Computed values

AgZnPS2O2 [C2]; DFT-LDA (remark: doubtful: it includes the strain energy of another functional's geometry); energy of mixing ΔE_mix (reference states: AgZnPO4 and AgZnPS4, both in space group I-4): 13.43 meV atom⁻¹
AgZnPSO3 [P1]; DFT-LDA (remark: doubtful: it includes the strain energy of another functional's geometry); energy of mixing ΔE_mix (reference states: AgZnPO4 and AgZnPS4, both in space group I-4): -15.70 meV atom⁻¹